With LC-ωPBE-D3(BJ)/SMD//B3LYP-D4, we obtain for the aqueous cleavage of the Ti-N bond of Ti(NH2)3-NHTi(NH2)3 (a cluster model of a nitrogen-rich nitride of Ti) by HO2⁻ (keeping its O-O bond) (3 extra explicit H2O, [etchant] = 1 M, direct route, no adduct) (remark: this method missed its lab check; the change with temperature is unreliable; the metal has fewer neighbors than in many solids, so may react far more easily than its film; the metal may hold too few waters; ωB97M-V's barriers on metals are below measured ones; forms with a further bridge, which can be much lower, were left out) a common logarithm of the transition-state theory (TST) rate per bond per second in 1 molar etchant at 80 °C of 6.8. Calculations on the 180° domain wall on the (10-10) plane in wurtzite Al0.500Sc0.250Ga0.250N (IDB* zigzag wall, one random alloy configuration, 216-site supercell) with LDA on r2SCAN+rVV10 geometries (remark: not checked against measurements) yield a DW energy of 205 mJ/m² and a mean barrier for uniform one-step translation of the domain wall without kinks or nuclei of 373 mJ/m². With r2SCAN+rVV10, we obtain for Si(111):Cl (one Cl atop each top-layer Si atom) at an added Cl coverage of 10.4 per nm² (surface area of 1.15 nm² per cell) (remark: a rebuilt layer, which a real surface needn't reach) a mean net atomic charge (Bader) before modification, surface Si that gains 1 added Cl neighbours of -0.01 e, a mean net atomic charge (Bader) after modification, surface Si with 1 added Cl neighbors of 0.67 e, a mean Si–Si back-bond length before modification, for back bonds that stay intact, surface Si bonded to 1 of the added Cl of 2.354 angstrom and a final mean length of surviving Si–Si back bonds at surface Si coordinated by 1 added Cl of 2.349 angstrom. Calculations on polar orthorhombic (Pca21) ZrO2 with Mg on 3.12% of the cation sites and compensating vacancies on 1.56% of the O sites (stress-free, one quasi-random Zr31MgO63 cell) with r2SCAN+rVV10 (remark: not checked against measurements) yield a bulk modulus (Voigt–Reuss–Hill average) of 205 GPa and a G_VRH of 102 GPa.